Simulation summary

Mn3GaN (P4/mmm)
functional: GGA-PBEsol
remark: not the ground state; doubtful: the cells may be in different spin or electronic states, so their differences needn't come from the stated change
electronic density of states near the Fermi level (within about 0.4 eV): 0.928 states/eV per atom
Γ-point frequency of the computational cell's topmost phonon branch: 752.9 cm⁻¹
largest local spin magnetic moment μ_spin: 1.532 μB
experimental value: Mn3GaN (cubic, Pm-3m): ordered moment 2.34 μB (for Mn, 4.2 K)

tetragonal TaNb₂Mo₂Rh (I4mm), pressure: 16 GPa
functional: N12
electronic density of states near the Fermi level (within about 0.4 eV): 0.673 states/eV per atom

orthorhombic Sr₂NiCuP₂ (Amm2)
functional: LDA
remark: doubtful
electronic density of states near the Fermi level (within about 0.4 eV): 0.412 states/eV per atom

NbNi2Ga (Immm)
functional: r²SCAN
electronic density of states near the Fermi level (within about 0.4 eV): 0.625 states/eV per atom

InAl2N2P (Cm)
functional: HSE12s
electronic density of states near the Fermi level (within about 0.4 eV): 0.041 states/eV per atom

AlB2-type titanium diboride
functional: TM
electronic density of states near the Fermi level (within about 0.4 eV): 0.138 states/eV per atom

orthorhombic Mg₂CdPd₃Zn₂ (Immm)
functional: mBEEF
electronic density of states near the Fermi level (within about 0.4 eV): 0.245 states/eV per atom

orthorhombic ordered Sr₀.₅Ca₀.₅Y₂Ag₂Au (Imm2)
functional: HISS
electronic density of states near the Fermi level (within about 0.4 eV): 0.546 states/eV per atom
energy relative to the composition-weighted average of CaY₂Ag₂Au and SrY₂Ag₂Au in their I4mm forms: 3.511 meV per atom